Calculated properties

PBEsol gives CoRh₄Ti₅ (space group No. 123) (remark: doubtful) a total magnetic moment per atom of 0.0 μB/atom.
rev-vdW-DF2+U gives MgV2P2O10 (space group C2/m) a total magnetic moment per atom of 0.1 μB/atom.
LDA (VWN) gives Cu₃Co₄ (space group No. 139) a total magnetic moment per atom of 0.9 μB/atom.
PBEsol gives Ba2YFe3O8 (space group P4/mmm) a total magnetic moment per atom of 0.8 μB/atom.